Computed values

CH3CH2CH2(a) → CH3CHCH2(a) + H(a) on CoSi(100)-Co/Si; r²SCAN+rVV10//rev-vdW-DF2 (remark: the same calculation in rev-vdW-DF2 missed its lab check; the slab's lower magnetic state isn't used); ETS − EIS, with the adsorbed reactant as initial state: 0.78 eV
the reaction [CH3][N]1[Si]2[N]([CH3])[C]12[CH3]* → cyclo[C(CH3)(NCH3)N(CH3)Si]* on Ru(10-11); RPBE//rev-vdW-DF2 (remark: a bond is so stretched that an adsorbate may be little more than its pieces; further bonds break past the saddle; the top lies below the separated reactants or products); ETS − EIS, with the adsorbed reactant as initial state: -0.60 eV
*CH3NCH → *CH3N + *CH on the Al-terminated (110) facet of Al3Ta; r²SCAN+rVV10//rev-vdW-DF2 (remark: the same calculation in rev-vdW-DF2 missed its lab check); ETS − EIS, with the adsorbed reactant as initial state: 1.04 eV
CH3O(a) → CH3(a) + O(a) on CoAl(110)-Al/Co; r²SCAN+rVV10//rev-vdW-DF2 (remark: the same calculation in rev-vdW-DF2 missed its lab check; the slab's lower magnetic state isn't used); ETS − EIS, with the adsorbed reactant as initial state: 1.59 eV
reaction Pt(MeCp)(CH3)3* → Pt(CH3)3* + (MeCp)* on Si-terminated PtSi(011) (axes b < a < c); rev-vdW-DF2 (remark: this method missed its lab check; further bonds break past the saddle); ETS − EIS, with the adsorbed reactant as initial state: 0.78 eV; transition-state level on the energy profile, with the gas-phase reactant as zero: -0.24 eV
the reaction HCOO* → CO2* + H* on Ir(111); r²SCAN+rVV10//rev-vdW-DF2 (remark: the same calculation in rev-vdW-DF2 missed its lab check); ETS − EIS, with the adsorbed reactant as initial state: 1.06 eV
reaction Mo((CH3)3CN)2(N(CH3)2)2* → Mo((CH3)3CN)(N(CH3)2)2* + (CH3)3CN* on Si-terminated Mo3Si(110); RPBE//rev-vdW-DF2 (remark: the barrier may be far too high, as the path may not begin at the reactant's lowest pose; the reactant is unbound in this method, so this means little); ETS − EIS, with the adsorbed reactant as initial state: 1.62 eV
WOCl4_ads → WCl4_ads + O_ads on silicon-terminated tetragonal WSi2(112); r²SCAN+rVV10//rev-vdW-DF2 (remark: the same calculation in rev-vdW-DF2 missed its lab check; the surface itself rearranges; a lower path, on which other bonds change too, may exist; a reactant or product has no intact minimum); ETS − EIS, with the adsorbed reactant as initial state: 0.97 eV; transition-state level on the energy profile, with the gas-phase reactant as zero: -1.58 eV
reaction MoHCp2* → MoCp2* + H* on Mo(321); rev-vdW-DF2 (remark: this method missed its lab check); ETS − EIS, with the adsorbed reactant as initial state: 0.05 eV
the reaction CoH(PF3)4* → Co(PF3)4* + H* on Si-terminated CoSi2(111); optB88-vdW//rev-vdW-DF2 (remark: the same calculation in rev-vdW-DF2 missed its lab check); ETS − EIS, with the adsorbed reactant as initial state: 0.88 eV; transition-state level on the energy profile, with the gas-phase reactant as zero: 0.13 eV
the reaction SiBr3CH3* → SiBr3* + CH3* on Si-terminated C54-TiSi2(111); RPBE//rev-vdW-DF2 (remark: the reactant is unbound in this method, so this means little); ETS − EIS, with the adsorbed reactant as initial state: 1.82 eV
CH2CNC* → CH2C* + CN* on Ni(111); rev-vdW-DF2 (remark: this method missed its lab check); ETS − EIS, with the adsorbed reactant as initial state: 0.42 eV